Computed values

Calculations on the Y5Ge4(110) surface [Cmce, No. 64] (half a plane of Y termination above Y and Ge) with r2SCAN yield a workfunction of 3.13 eV.

With r2SCAN, we obtain for the BiCu3Se4(110) surface [I-42m, No. 121] (Se termination above 2 Cu) a workfunction of 5.42 eV.

Calculations on the La2Fe2I(10-14) surface [P6_3/mmc, No. 194] (2 La termination above Fe2I) with r2SCAN+rVV10 yield a workfunction of 2.96 eV.

With r2SCAN, we obtain for the γ-molybdenum monocarbide(10-10) surface [P-6m2, No. 187] (C termination above Mo) a workfunction of 5.35 eV. As measured, MoC (phase not stated) has a work function of 3.8 eV.

Calculations on the Sc6Al2O(100) surface [Fm-3m, No. 225] (Sc4O termination above Sc2Al2) with r2SCAN yield a workfunction of 3.51 eV.

Calculations on the Sr2Pd2Ge(100) surface [Fdd2, No. 43] (half a plane of Ge termination above SrPd, SrPd, Ge and SrPd) with r2SCAN yield a workfunction of 2.95 eV.

Calculations on the tetragonal Heusler Rh2FeSn(001) surface (FeSn termination above 2 Rh) with r2SCAN yield a workfunction of 4.26 eV.

Calculations on the Li2In(010) surface [Cmcm, No. 63] (half a plane of Li termination above LiIn) with r2SCAN yield a workfunction of 3.08 eV.

Calculations on the (010) surface of ScPtZn2 [Pmmn] (ending in Zn over Zn) with r2SCAN yield a workfunction of 4.24 eV.

Calculations on the (101) surface of ZrTaSb [I4/mmm] (ending in Zr over Ta) with r2SCAN yield a workfunction of 3.86 eV.

With r2SCAN, we obtain for the YMnRuSi2(001) surface [I-4m2, No. 119] (Y termination above Si) a workfunction of 2.93 eV.

Calculations on the (100) surface of TaIr [Pmma] (ending in TaIr over TaIr) with r2SCAN yield a workfunction of 4.41 eV.